crystal  space group  system  method  result
Ag2BiAsO6  C2  +2.4% uniaxial strain along [100]  r2SCAN  cell length a 5.507 Å; unit-cell edge length b 9.049 Å; lattice parameter c 6.219 Å; mass density 7.179 g/cm3; mean nearest-neighbour distance 1.974 Å; shortest Bi–neighbor distance in the first coordination shell 2.114 Å
HfTiN₂O  I4mm, No. 107  biaxial ε∥ = -0.8%, (110) plane  r2SCAN  cell length a 3.876 Å; lattice parameter c 10.32 Å; mass density 5.794 g/cm3; mean nearest-neighbour distance 1.918 Å; shortest O–neighbor distance in the first coordination shell 1.776 Å; longest O bond length in the first coordination shell 1.956 Å